Task: estimate the mBEEF result for a neutral vacant magnesium site in ZnCd₂MgSe₄ (space group P4̄2m) (32-atom host supercell) (remark: doubtful: the moment doesn't fit the electron count, so bands are partly filled on this k-mesh).
Answer: cell spin magnetic moment 1.835 μ_B and highest spin moment of any atom 0.215 μ_B

Q: What does DFT-PBEsol give for Bi₄ZnMgSr₂ (space group I4̄m2) (remark: without LO-TO splitting)?
A: The ω_max(Γ) is 250 1/cm.

Q: What does HISS give for the (1 0 0) surface plane of CuAgCo₂ (space group I4/mmm) (film 3.6 angstroms in thickness) (remark: doubtful: the cells may be in different spin or electronic states, so their differences needn't come from the stated change)?
A: The highest spin moment of any atom is 2.010 μ_B.

Q: What does DFT-r2SCAN give for Mo₃VTa₂ (space group R3̄m)?
A: The mass per unit volume is 11.80 g/cm^3, the ⟨d_NN⟩ is 2.736 Å, the cell length a is 5.198 Å, the c lattice constant is 12.64 Å, the average distance between V and its 6 nearest neighbours is 2.587 Å and the average distance between Mo and its 6 nearest neighbours is 2.595 Å.

Q: What does DFT-r2SCAN give for a neutral Al-on-Zr antisite in Zr2Ti3Al (space group P-62c) (36-atom cell)?
A: The DOS near E_F (about ±0.4 eV) is 1.091 states/eV per atom.

Task: estimate the DFT-r2SCAN result for a neutral vacant gold site (next to 1 Ag and 6 Ba) in AgAu₂PdBa₆ (space group R3) (30-atom supercell, elemental reference states) (remark: doubtful: it includes the strain energy of another functional's geometry).
Answer: defect formation enthalpy ΔH_f 1.64 eV

Task: estimate the DFT-r2SCAN result for CuPdLa₂Ge₂ (space group P6̄m2).
Answer: DOS near E_F (about ±0.4 eV) 0.535 states/eV per atom

Q: What does r2SCAN+rVV10 give for a technetium substitutional on rhenium in Re₂NiO₈ (space group P3̄m1) (1 in every 6 substituted)?
A: The cell spin magnetic moment is 6 μ_B and the highest spin moment of any atom is 1.701 μ_B.

Task: estimate the rMS-RPBEl result for the (1 1 0) surface plane of AgFeSc₂ (space group P4/mmm) (film 8.8 angstroms in thickness) (remark: doubtful: it includes the strain energy of another functional's geometry).
Answer: surface formation energy 1.56 J/m²

Task: estimate the DFT (LDA) result for the (1 0 0) surface plane of InTl₄Br₅ (space group I4/m) (film 20.7 angstroms in thickness).
Answer: computed band gap 2.02 eV

Task: estimate the DFT-r2SCAN result for a mercury substitutional on gallium (5-fold site) in Ga₃Pt₄La₂Si (space group C222) (1 in every 9 substituted).
Answer: cell length a 6.589 Å, lattice parameter b 5.925 Å, c lattice constant 10.01 Å, average distance from the impurity site to the 5 nearest atoms 2.772 Å and change in average atomic volume 1.571 %

Q: What does N12 give for a neutral vacant sulfur site in a sheet of Ga₂TeS (32-atom host supercell)?
A: The ionisation energy is 5.00 eV.

Task: estimate the DFT-HSE06 result for the (100) surface of Cs2AuMnBr6 (space group I4/mmm) (3.9 Å film).
Answer: net spin moment 0.40 μB/atom

Task: estimate the DFT-HSE06 result for the (0 1 0) surface plane of CdTlRbSe₂ (space group C2/m) (film 8.8 angstroms in thickness).
Answer: computed band gap 2.53 eV

Task: estimate the DFT-r2SCAN result for Cu₂GeTe₃ (space group Cmc2₁).
Answer: formation energy from the elements -0.11 eV per atom
When Cu2GeTe3 (phase not stated) is measured, the formation enthalpy is -92 kJ/mol (298 K, EMF).

Q: What does SevenNet-0 (machine-learned potential) give for a neutral vacant vanadium site (site 1 of 2) in VSe₂ (space group P6₃/mmc) (vanadium-rich, 36 atoms/cell) (remark: doubtful: it includes the strain energy of another functional's geometry)?
A: The defect formation enthalpy ΔH_f is 2.87 eV.

Q: What does DFT-r2SCAN give for the (11-20) surface of Li2ZrF6 (space group P-31m) (5.0 Å film)?
A: The ⟨d_NN⟩ is 1.914 Å, the height difference between the highest and lowest nuclei in the film is 3.574 Å and the minimum nearest-neighbour distance is 1.850 Å.

Task: estimate the DFT-PBEsol result for the (1 0 0) surface plane of Co₂RhHf₃ (space group Cmmm) (film 6.7 angstroms in thickness).
Answer: work function Φ 4.13 eV

Task: estimate the HSE03+SOC result for a freestanding sheet of HfTeSe₄ (space group C2/m) (2-layer-thick film).
Answer: computed band gap 1.03 eV

Task: estimate the DFT-HSE06 result for the (112̄0) surface plane of NbZr₂HfN₄ (space group R3̄m) (film 8.0 angstroms in thickness).
Answer: DOS near E_F (about ±0.2 eV) 0.425 states/eV per atom

Q: What does HSEsol give for a freestanding sheet of GaHgTeI (space group P3m1) (1L nanosheet)?
A: The computed direct gap E_g,dir is 2.415 eV and the harmonic mean of the directional hole effective masses is 2.898 m_e.

Q: What does PBEsol+DMFT give for a manganese substitutional on mercury in orthorhombic HgO (1 in every 16 substituted)?
A: The max. long-lived d moment (PM state) is 3.900 μ_B and the largest instantaneous d-shell magnetic moment is 3.978 μ_B.

Q: What does DFT-HSE06 give for As substituting for Si in Sr3SiO (space group Pnma) (1 in 8) (remark: doubtful)?
A: The cell spin magnetic moment is 1 μ_B.

Task: estimate the rVV10 result for a freestanding sheet of ZrS₂Br₂ (space group P1̄) (1L nanosheet).
Answer: CBM depth below vacuum 4.70 eV

Q: What does DFT-PBEsol give for the (1 0 0) surface plane of GaCsBr₄ (space group Pnma) (film 6.1 angstroms in thickness)?
A: The ionisation energy is 6.92 eV.

Task: estimate the PET-OMat-S (machine-learned potential) result for a neutral vacant silver site (4-fold site) in GaAg₂BaGe (space group P4/nmm) (30-atom supercell, elemental reference states).
Answer: defect formation enthalpy ΔH_f 0.96 eV

Task: estimate the DFT-HSE06 result for Ge substituting for Bi in Bi2SSe2 (space group C2/m) (1 in 14).
Answer: computed energy gap between occupied and unoccupied states 0.418 eV, cell spin magnetic moment 1 μ_B and highest spin moment of any atom 0.173 μ_B

Task: estimate the r2SCAN+rVV10 result for a neutral lead interstitial in PbZr₃O₈ (space group I4̄2m) (24-atom supercell, elemental reference states).
Answer: defect formation enthalpy ΔH_f 5.83 eV

Q: What does DFT-HSE06 give for InZn₂Au₂ (space group P4/mbm)?
A: The DOS near E_F (about ±0.4 eV) is 0.255 states/eV per atom.

Q: What does DFT-HSE06 give for neutral antisite titanium on the tungsten sublattice (site 1 of 3) in W₃Ti₂Hf₃C₄ (space group P3m1) (48-atom supercell, elemental reference states) (remark: doubtful: it includes the strain energy of another functional's geometry)?
A: The defect formation enthalpy ΔH_f is -2.48 eV.

Q: What does BLYP give for the (0 1 0) surface plane of Cd₂SeTe (space group Pmc2₁) (film 7.7 angstroms in thickness)?
A: The ionisation energy is 5.03 eV.

Task: estimate the DFT-r2SCAN result for a neutral vacant germanium site in IrTi₆Ge₂ (space group P6̄2m) (27-atom supercell, elemental reference states).
Answer: defect formation enthalpy ΔH_f 3.83 eV